DFT results

With DFT-r2SCAN, we obtain for hexagonal gallium aluminum oxide Ga2Al4O9 [P6_3cm] a V/N of 9.7 Å³/atom.
Calculations on MgIn2GeN4 [I-4] with DFT-HSE06 yield a hole Fermi surface complexity factor (HSE06) of 3.3, a hole mass mh along the lowest-mass direction with the HSE06 hybrid functional of 1.15 mₑ, a HSE06 hole effective mass along the heaviest direction of 1.38 mₑ, a minimum vertical separation between the two highest valence bands near the VBM (HSE06) of 0.01 eV, an assured hole Fermi surface complexity factor (HSE06) of 3.3 and an assured valence-band density of states effective mass at the HSE06 level of 2.88 mₑ.
Calculations on orthorhombic calcium copper phosphide CaCuP3 [P2_12_12_1] with DFT-HSE06 yield a calculated minimum direct band gap of 1.74 eV.
With DFT-PBEsol, we obtain for Pd2AgCd [I4/mmm] a bulk resistivity at room temperature of 2.1 μΩ cm.
Calculations on rhombohedral lanthanum cobalt tin antimonide LaCo4Sn3Sb9 [R3] with r2SCAN's bands fitted to HSE06's (with spin-orbit coupling) yield a HSE06 band gap of the underlying bands, including spin–orbit coupling of 0.39 eV.
Calculations on a (221) slab of cubic WMo2Re intermetallic [Fm-3m] with DFT-r2SCAN yield an E_vac − EF of 4.19 eV.
With G0W0 with spin-orbit coupling, we obtain for orthorhombic cesium strontium oxide Cs2SrO2 [Ibam] a calculated band-gap energy of 3.75 eV.
Calculations on orthorhombic Cs7Cu7O16 [Cmcm] with r2SCAN+U yield a V/N of 24.5 Å³/atom.
With r2SCAN+rVV10, we obtain for monoclinic bismuth telluride BiTe2 [C2/m] a bulk modulus of 29 GPa.
Calculations on rhombohedral thallium bismuth selenide TlBiSe2 [R-3m] with DFT-HSE06 yield a calculated minimum direct band gap of 0.45 eV.
Calculations on AlVO2(OH)2 [C2/m] (temperature: 300, mass of: Al, mass: 52.0) with Boltzmann equation in r2SCAN+rVV10, with Al's mass set to 52 (remark: without scattering by spins) yield a Tr(κph)/3 at T = 300 K from the phonon Boltzmann equation at the r2SCAN level, with one atomic species assigned a different mass of 46.41 W/(m K), a lattice thermal conductivity along the most conductive direction at 300 K (BTE, r2SCAN, atomic mass of one element changed) of 56.65 W/(m K), a lattice thermal conductivity along the least conductive direction at 300 K (BTE, r2SCAN, one element's atomic mass modified) of 26.76 W/(m K), a ratio of maximum to minimum directional lattice thermal conductivity at 300 K from the Boltzmann transport equation with r2SCAN and an altered atomic mass for one element of 2.12, a r2SCAN BTE isotope-pure κph at T = 300 K, averaged over directions, with one element assigned a different mass of 46.47 W/(m K) and a lattice thermal conductivity along the a axis at 300 K from the Boltzmann transport equation in r2SCAN with the atomic mass of one element changed of 27.83 W/(m K).
With DFT-r2SCAN, we obtain for the (021) surface of ScPtBe [Cmcm] an E_vac − EF of 3.19 eV.
With r2SCAN+rVV10, we obtain for TlH2PO4 [P-1] a calculated band-gap energy of 4.57 eV.
With DFT-r2SCAN, we obtain for ThIrH [P-6m2] a ρ_calc of 13.53 g/cm^3, a decomposition energy (negative if stable) of 340 meV atom⁻¹, a crystal binding energy relative to isolated atoms of 5.62 eV atom⁻¹ and a density of states at the Fermi level of 0.07 per eV per atom.
With DFT-HSE06, we obtain for TlAl3As4 [Pmn21] a calculated band-gap energy of 1.46 eV.
With DFT-r2SCAN, we obtain for orthorhombic CaRuIr intermetallic [Imma] a shear elastic modulus of 52 GPa and an E of 140 GPa.